| Crystal | Symmetry | Case | Theory | Calculated band gap Eg [eV] |
|---|---|---|---|---|
| monoclinic In3 La2 Rh2 (100) | C2/m | 14.1 Å film | N12 | 0.00 |
| trigonal I1 La1 Pt1 | P-3m1 | two-dimensional structure, 1 layer | HISS | 1.53 |
| monoclinic Ba4 I5 Sb1 | C2/m | - | vdW-DF-cx | 1.44 |
| orthorhombic Cd1 Cl3 F1 Rb2 (100) | Immm | 11.1 Å film | r2SCAN+D3(BJ)-ATM | 3.97 |